Calculations on a sheet of TaSnS4 in P21/m (1 layer) with r2SCAN+D3(BJ) (remark: doubtful) yield a density of electronic states g(E) within roughly 0.2 eV on either side of the Fermi level of 0.218 states/eV per atom.
Calculations on Zr at the La position (ZrLa) in LaIrPdAs2 in P4/nmm (sublattice concentration 1/8) with r2SCAN yield a density of electronic states g(E) within roughly 0.4 eV on either side of the Fermi level of 0.399 states/eV per atom.
Calculations on ZrS2I2 in P-1 with MS0 (remark: doubtful: it includes the strain energy of another functional's geometry) yield an E_form of -1.11 eV/atom.
With PBEsol, we obtain for a (010) slab of Hf2Se3 in C2/c (22.3 Å thick layer) a surface energy of 0.72 J/m².
With PBEsol, we obtain for YCr2O6 in P-31m a volume of 11.1 Å^3/atom.
Calculations on Ba3Al2Sn3 in P2_1/m with r2SCAN yield a calculated E_LUMO − E_HOMO of 0.000 eV.
With AM05, we obtain for rock-salt InSe a density of electronic states g(E) within roughly 0.4 eV on either side of the Fermi level of 0.444 states/eV per atom.
With r2SCAN, we obtain for a (10-10) slab of Ba2Pt2Al in R-3m (5.0 Å thick layer) (remark: doubtful: the cells may differ in a second way, such as a distortion that only some of them made, so their differences needn't come from the stated change) a density of electronic states g(E) within roughly 0.2 eV on either side of the Fermi level of 0.554 states/eV per atom.